Calculated properties

We ran DFT (PBEsol) on LaB2C (R-3m) and found that its density ρ is 5.695 g/cm³, its mean nearest-neighbour distance is 1.774 Å, its unit cell dimension a is 6.663 Å, its c-axis length is 11.78 Å and its mean La–neighbor distance (6 nearest neighbors) is 2.735 Å.
We ran DFT (PBEsol) on URe3O12 (Im-3m, cubic) and found that its density ρ is 7.172 g/cm³, its mean nearest-neighbour distance is 1.884 Å, its unit cell dimension a is 7.707 Å, its mean U–neighbor distance (6 nearest neighbors) is 2.012 Å and its mean Re–neighbor distance (6 nearest neighbors) is 1.898 Å.
We ran HSE06 hybrid DFT on SrCaMg4O6 (C2, monoclinic) and found that its density ρ is 3.849 g/cm³, its mean nearest-neighbour distance is 2.106 Å, its unit cell dimension a is 5.486 Å, its lattice constant b is 9.754 Å, its c-axis length is 5.440 Å and its cell angle beta (conventional cell) is 107.9 deg.
When Al4Zr4Te3Se (I4mm, tetragonal) is calculated with r2SCAN meta-GGA, the density ρ is 5.733 g/cm³, the mean nearest-neighbour distance is 2.739 Å, the unit cell dimension a is 6.467 Å, the c-axis length is 12.95 Å, the mean Te–neighbor distance (9 nearest neighbors) is 3.084 Å and the mean Se–neighbor distance (9 nearest neighbors) is 3.045 Å.
We ran r2SCAN meta-GGA on Pd3PtP2Te6 (P-3m1, trigonal) and found that its density ρ is 7.896 g/cm³, its mean nearest-neighbour distance is 2.595 Å, its unit cell dimension a is 7.952 Å, its c-axis length is 5.153 Å, its mean Pd–neighbor distance (6 nearest neighbors) is 2.610 Å and its mean Pt–neighbor distance (6 nearest neighbors) is 2.700 Å.
We ran r2SCAN+D3(BJ) on Bi2TeSe2 (Cm) and found that its density ρ is 7.447 g/cm³, its mean nearest-neighbour distance is 2.926 Å, its unit cell dimension a is 20.67 Å, its lattice constant b is 4.208 Å, its c-axis length is 7.246 Å and its cell angle beta (conventional cell) is 95.32 deg. Experiment gives Bi2TeSe2 (skippenite, R-3m) a density of 7.94 g/cm³ (calculated from X-ray cell).
When Pt4BiSb3As4 (R3) is calculated with r2SCAN meta-GGA, the density ρ is 11.02 g/cm³, the mean nearest-neighbour distance is 2.574 Å, the unit cell dimension a is 8.942 Å, the c-axis length is 10.80 Å, the mean Sb–neighbor distance (4 nearest neighbors) is 2.658 Å and the mean Bi–neighbor distance (4 nearest neighbors) is 2.719 Å.
When NaLi3Ti4Ir4Sn4 (P-43m) is calculated with HSE06 hybrid DFT, the density ρ is 9.856 g/cm³, the mean nearest-neighbour distance is 2.709 Å, the unit cell dimension a is 6.293 Å, the mean Li–neighbor distance (8 nearest neighbors) is 2.716 Å and the mean Na–neighbor distance (8 nearest neighbors) is 2.753 Å.
We ran r2SCAN meta-GGA on InAlGaAs2Sb (P1, triclinic) and found that its density ρ is 5.026 g/cm³, its mean nearest-neighbour distance is 2.517 Å, its unit cell dimension a is 7.286 Å, its lattice constant b is 7.314 Å, its c-axis length is 7.325 Å and its mean Al–neighbor distance (4 nearest neighbors) is 2.542 Å.
We ran DFT (PBEsol) on Zr2Ti2SiGe3Te4 (Fmm2, orthorhombic) and found that its density ρ is 7.214 g/cm³, its mean nearest-neighbour distance is 2.759 Å, its unit cell dimension a is 7.478 Å, its lattice constant b is 7.481 Å, its c-axis length is 17.03 Å and its mean Ge–neighbor distance (8 nearest neighbors) is 2.715 Å.
When Pb4Sn2S2TeSe3 (Cm) is calculated with DFT (PBEsol), the density ρ is 7.519 g/cm³, the mean nearest-neighbour distance is 2.977 Å, the unit cell dimension a is 22.18 Å, the lattice constant b is 4.270 Å, the c-axis length is 7.391 Å and the cell angle beta (conventional cell) is 109.4 deg.
When Nb3VCu8 (C2/m) is calculated with r2SCAN meta-GGA, the density ρ is 8.724 g/cm³, the mean nearest-neighbour distance is 2.521 Å, the unit cell dimension a is 8.660 Å, the lattice constant b is 7.836 Å, the c-axis length is 4.724 Å and the cell angle beta (conventional cell) is 95.66 deg.
When Sn2SbTeSe3 (C2, monoclinic) is calculated with r2SCAN meta-GGA, the density ρ is 5.717 g/cm³, the mean nearest-neighbour distance is 2.814 Å, the unit cell dimension a is 14.09 Å, the lattice constant b is 8.327 Å, the c-axis length is 9.935 Å and the cell angle beta (conventional cell) is 133.8 deg.
When Mo3AsP2 (R32, rhombohedral) is calculated with r2SCAN meta-GGA, the density ρ is 7.832 g/cm³, the mean nearest-neighbour distance is 2.471 Å, the unit cell dimension a is 5.675 Å, the c-axis length is 9.685 Å, the mean P–neighbor distance (6 nearest neighbors) is 2.477 Å and the mean As–neighbor distance (6 nearest neighbors) is 2.507 Å.
When AgAuCu2F12 (C2, monoclinic) is calculated with r2SCAN meta-GGA, the density ρ is 5.699 g/cm³, the mean nearest-neighbour distance is 1.926 Å, the unit cell dimension a is 10.56 Å, the lattice constant b is 8.439 Å, the c-axis length is 4.855 Å and the cell angle beta (conventional cell) is 117.2 deg.
We ran r2SCAN meta-GGA on Cd3S2Te (C2/c, monoclinic) and found that its density ρ is 6.355 g/cm³, its mean nearest-neighbour distance is 2.723 Å, its unit cell dimension a is 6.969 Å, its lattice constant b is 12.13 Å, its c-axis length is 6.919 Å and its cell angle beta (conventional cell) is 109.1 deg.
We ran DFT (PBEsol) on Fe8In (C2/m, monoclinic) and found that its density ρ is 8.651 g/cm³, its mean nearest-neighbour distance is 2.400 Å and its mean In–neighbor distance (8 nearest neighbors) is 2.603 Å.
We ran r2SCAN meta-GGA on Co3CuAu4In4 (P2/m) and found that its density ρ is 10.82 g/cm³, its mean nearest-neighbour distance is 2.639 Å, its unit cell dimension a is 5.507 Å, its lattice constant b is 6.809 Å, its c-axis length is 6.092 Å and its cell angle beta (conventional cell) is 91.48 deg.
We ran HSE06 hybrid DFT on In6Te2SeS12 (I4/m) and found that its density ρ is 4.195 g/cm³, its mean nearest-neighbour distance is 2.509 Å, its unit cell dimension a is 7.389 Å, its c-axis length is 20.42 Å, its mean Te–neighbor distance (4 nearest neighbors) is 2.677 Å and its mean Se–neighbor distance (4 nearest neighbors) is 2.532 Å.
We ran r2SCAN meta-GGA on Cu4SiGeTe6 (Cm, monoclinic) and found that its density ρ is 5.867 g/cm³, its mean nearest-neighbour distance is 2.548 Å, its unit cell dimension a is 7.289 Å, its lattice constant b is 12.58 Å, its c-axis length is 7.287 Å and its cell angle beta (conventional cell) is 108.3 deg.
When Na2CuN (P4/mmm, tetragonal) is calculated with r2SCAN meta-GGA, the density ρ is 2.457 g/cm³, the mean nearest-neighbour distance is 2.105 Å, the mean Cu–neighbor distance (2 nearest neighbors) is 1.805 Å and the mean Na–neighbor distance (2 nearest neighbors) is 2.404 Å.
We ran r2SCAN meta-GGA on WCo2Pt (Cmcm, orthorhombic) and found that its density ρ is 16.31 g/cm³, its mean nearest-neighbour distance is 2.488 Å, its unit cell dimension a is 5.405 Å, its lattice constant b is 8.949 Å, its c-axis length is 4.182 Å and its mean Co–neighbor distance (12 nearest neighbors) is 2.606 Å.
We ran r2SCAN meta-GGA on Cd2SnGeAs4 (C2, monoclinic) and found that its density ρ is 5.534 g/cm³, its mean nearest-neighbour distance is 2.522 Å, its mean Sn–neighbor distance (4 nearest neighbors) is 2.623 Å and its mean Ge–neighbor distance (4 nearest neighbors) is 2.449 Å.
We ran DFT (PBEsol) on Fe6SiSn2 (P-62m) and found that its density ρ is 8.252 g/cm³, its mean nearest-neighbour distance is 2.389 Å, its unit cell dimension a is 6.743 Å, its c-axis length is 3.069 Å and its mean Sn–neighbor distance (9 nearest neighbors) is 2.631 Å.
When Sb4As2S3Se6 (P-1, triclinic) is calculated with r2SCAN+D3(BJ), the density ρ is 5.300 g/cm³, the mean nearest-neighbour distance is 2.605 Å, the unit cell dimension a is 6.763 Å, the lattice constant b is 6.767 Å, the c-axis length is 9.790 Å and the mean Sb–neighbor distance (6 nearest neighbors) is 2.817 Å.
We ran r2SCAN meta-GGA on Ga4Al2PBi4Sb (P1, triclinic) and found that its density ρ is 6.252 g/cm³, its mean nearest-neighbour distance is 2.574 Å, its unit cell dimension a is 7.524 Å, its lattice constant b is 7.525 Å, its c-axis length is 8.360 Å and its mean Sb–neighbor distance (4 nearest neighbors) is 2.662 Å.
When TaHf2S4TeSe (Cm, monoclinic) is calculated with r2SCAN+D3(BJ), the density ρ is 6.923 g/cm³, the mean nearest-neighbour distance is 2.553 Å, the unit cell dimension a is 18.39 Å, the lattice constant b is 3.524 Å, the c-axis length is 6.773 Å and the cell angle beta (conventional cell) is 107.4 deg.
When ordered Sr1.5Ca1.5Sn5 (C2, monoclinic) is calculated with r2SCAN meta-GGA, the density ρ is 5.396 g/cm³, the mean nearest-neighbour distance is 3.133 Å, the unit cell dimension a is 8.493 Å, the lattice constant b is 10.55 Å, the c-axis length is 10.79 Å and the cell angle beta (conventional cell) is 90.34 deg.
When Mg4CoIr3Sn4 (I-42m, tetragonal) is calculated with DFT (PBEsol), the density ρ is 8.838 g/cm³, the mean nearest-neighbour distance is 2.682 Å, the unit cell dimension a is 5.982 Å, the c-axis length is 12.68 Å, the mean Co–neighbor distance (12 nearest neighbors) is 2.796 Å and the mean Ir–neighbor distance (12 nearest neighbors) is 2.812 Å.
We ran DFT (PBEsol) on PtCo3Rh2Al6 (Amm2, orthorhombic) and found that its density ρ is 8.203 g/cm³, its mean nearest-neighbour distance is 2.498 Å, its unit cell dimension a is 5.830 Å, its lattice constant b is 4.131 Å, its c-axis length is 12.43 Å and its mean Co–neighbor distance (8 nearest neighbors) is 2.518 Å.
We ran DFT (PBEsol) on Ti3NbCo8Al4 (Pm-3m, cubic) and found that its density ρ is 6.962 g/cm³, its mean nearest-neighbour distance is 2.503 Å, its unit cell dimension a is 5.795 Å, its mean Ti–neighbor distance (8 nearest neighbors) is 2.505 Å and its mean Nb–neighbor distance (8 nearest neighbors) is 2.522 Å.
We ran DFT (PBEsol) on Ta2TeSe2 (Pm, monoclinic) and found that its density ρ is 10.29 g/cm³, its mean nearest-neighbour distance is 2.610 Å, its unit cell dimension a is 6.735 Å, its lattice constant b is 3.438 Å, its c-axis length is 9.377 Å and its cell angle beta (conventional cell) is 105.6 deg.